Q: What does r2SCAN meta-GGA give for the point defect Sb_Co in Co2HfSi2 in I4/mmm (1 in 10)?
A: The lattice parameter a is 3.723 Å, the lattice constant c is 9.807 Å, the average distance from the dopant site to its 4 nearest neighbors is 2.511 Å and the ΔV_atom/V_atom is 3.997 %.

Q: What does r2SCAN meta-GGA give for LaB2C in R-3m?
A: The lattice parameter a is 6.715 Å and the lattice constant c is 11.95 Å.

Task: estimate the r2SCAN meta-GGA result for LaRhSn5 in P4/mmm (remark: doubtful: the cell's symmetry or starting geometry may have kept it from a lower structure).
Answer: lattice parameter a 4.710 Å and lattice constant c 7.822 Å

Q: What does r2SCAN meta-GGA give for Ti2CrCoPt2Al2 in P-4m2 (remark: doubtful)?
A: The lattice parameter a is 4.276 Å and the lattice constant c is 6.102 Å.

Q: What does r2SCAN meta-GGA give for V7Al in R-3m?
A: The lattice parameter a is 8.518 Å and the lattice constant c is 10.32 Å.

Task: estimate the r2SCAN meta-GGA result for MgLa2Y in P4mm.
Answer: lattice parameter a 3.779 Å, lattice constant c 9.191 Å, density 4.947 g/cm³, average nearest-neighbor distance ⟨dNN⟩ 3.426 Å and minimum interatomic distance 3.292 Å

Task: estimate the DFT (PBEsol) result for CrTi2MoN4 in P3m1.
Answer: lattice parameter a 2.800 Å, lattice constant c 10.77 Å, density 6.805 g/cm³, average nearest-neighbor distance ⟨dNN⟩ 2.080 Å and minimum interatomic distance 2.030 Å

Task: estimate the r2SCAN+rVV10 result for the point defect W_Mo in Cu2MoSe4 in I-42m (1 in 5).
Answer: lattice parameter a 5.505 Å, lattice constant c 10.75 Å, average distance from the dopant site to its 4 nearest neighbors 2.364 Å and ΔV_atom/V_atom 0.244 %

Task: estimate the r2SCAN meta-GGA result for BeHg3Zn2Te6 in Cm.
Answer: lattice parameter a 16.37 Å, b-axis length 4.397 Å and lattice constant c 10.66 Å

Q: What does r2SCAN meta-GGA give for Sb substituting for Mg in MgLaNO in Pca21 (1 in 8)?
A: The lattice parameter a is 5.673 Å, the b-axis length is 8.234 Å, the lattice constant c is 5.444 Å, the average distance from the dopant site to its 4 nearest neighbors is 2.298 Å and the ΔV_atom/V_atom is 1.137 %.

Task: estimate the HSE06 hybrid DFT result for Tl2ZrSe3 in P21/m.
Answer: lattice parameter a 8.199 Å, b-axis length 3.945 Å, lattice constant c 10.97 Å, density 6.949 g/cm³, average nearest-neighbor distance ⟨dNN⟩ 2.798 Å and angle between the a and c axes of the conventional cell 96.88 °

Q: What does r2SCAN meta-GGA give for CoAg3Al3 in R3m?
A: The lattice parameter a is 2.857 Å, the lattice constant c is 46.35 Å, the density is 7.047 g/cm³, the average nearest-neighbor distance ⟨dNN⟩ is 2.687 Å and the minimum interatomic distance is 2.482 Å.

Q: What does r2SCAN meta-GGA give for SrCa3Mg4 in P4/mmm?
A: The lattice parameter a is 5.683 Å and the lattice constant c is 8.105 Å.

Task: estimate the r2SCAN meta-GGA result for the point defect Ru_Pd (next to 6 Ge, 2 Ni and 2 Pt) in PtPd2Ni5Ge8 in Pm (1 in 4).
Answer: lattice parameter a 5.507 Å, b-axis length 6.906 Å, lattice constant c 6.032 Å, average distance from the dopant site to its 10 nearest neighbors 2.671 Å and ΔV_atom/V_atom -0.553 %

Task: estimate the r2SCAN meta-GGA result for Sc3AgIn2 in P-3m1.
Answer: lattice parameter a 4.963 Å, lattice constant c 12.17 Å, density 6.042 g/cm³, average nearest-neighbor distance ⟨dNN⟩ 2.983 Å and minimum interatomic distance 2.953 Å

Task: estimate the r2SCAN meta-GGA result for the point defect Cd_Bi in rhombohedral Bi in R-3m (1 in 32).
Answer: lattice parameter a 4.517 Å, lattice constant c 12.42 Å, average distance from the dopant site to its 6 nearest neighbors 3.378 Å and ΔV_atom/V_atom -0.553 %